Calculated properties

Within hybrid DFT (HSE06), GaMgNi2 in P4/mmm is found to have a lowest optical phonon frequency at Γ (imaginary shown as negative) of 152.4 1/cm.